Zr₃SiN (Cmcm)
functional: PBEsol
ΔHf: -1.3 eV atom⁻¹

Y₃CoZn₂ (P4/mmm), at 3 GPa
functional: LDA
remark: doubtful: the average over energy may be far from the value at the Fermi level itself, and can even change the other way
near-Fermi-level density of states (DOS, window half-width ≈ 0.2 eV): 0.845 states/eV per atom

Ni₂CuAl₃ (P3m1)
functional: mBEEF
ΔHf: -0.3 eV atom⁻¹

TaRhCoPt (Pmmm), +1% uniaxial deformation along [001], cell otherwise fixed
functional: PBEsol
nearest-neighbor distance averaged over all atoms: 2.673 Å
shortest Ta–X distance (X in the first shell): 2.673 Å
longest center-to-vertex distance in the Ta coordination polyhedron: 2.731 Å